r²SCAN run on amorphous InGaZnO4 of low density (5.53 g/cm³), In atom (bonded to 5 O; 2.97 Å from the defect) at an O vacancy holding one H (charge -1; as H on metal; the missing O was bonded to 3 In and 1 Ga; nearest metals Ga at 2.0 Å, In at 2.2 Å, In at 2.3 Å, In at 2.7 Å and In at 3.0 Å) (remark: such values missed their lab check, which had only other elements; a learned potential made the glass; metals trap two of the electrons, and in HSE06 such forms are almost never as stable as charge +1) finished: ¹¹⁵In quadrupolar coupling constant C_Q = 162 MHz, quadrupolar asymmetry = 0.87